Simulation summary

transition-state theory on optB88-vdW//r2SCAN+rVV10 run on amorphous Si3N4 with 4.3 NH2 and 4.3 NH per nm², tricarbonyl(trimethylenemethane)ruthenium adsorbed on a full inhibitor layer of acetic acid (bound by AcOH + NH2* → C2H3O2* + NH3; 4.3 per nm²), 1.16 nm² cell (remark: not checked against measurements; one patch of a glass that a learned potential made; the slab has a lower form; with estimated vibrations) finished: Arrhenius activation energy of molecular desorption (250 °C) = 0.71 eV, log10 of the rate constant of molecular desorption in s⁻¹ (150 °C) = 9.0, log10 of the rate constant of molecular desorption in s⁻¹ (250 °C) = 10.7, log10 of the rate constant of molecular desorption in s⁻¹ (350 °C) = 11.8
transition-state theory on optB88-vdW//r2SCAN+rVV10 run on methylated amorphous SiO2 (a model of SiOCH), with 2.8 Si-CH3 and 1.4 OH per nm², benzaldehyde adsorbed, 1.45 nm² cell (remark: not checked against measurements; a lower, reacted state exists; one patch of a glass that a learned potential made; the slab may have a lower form) finished: Arrhenius activation energy of molecular desorption (250 °C) = 0.90 eV, log10 of the rate constant of molecular desorption in s⁻¹ (150 °C) = 6.9, log10 of the rate constant of molecular desorption in s⁻¹ (250 °C) = 8.9, log10 of the rate constant of molecular desorption in s⁻¹ (350 °C) = 10.3, log10 of the rate constant of molecular desorption in s⁻¹ (450 °C) = 11.3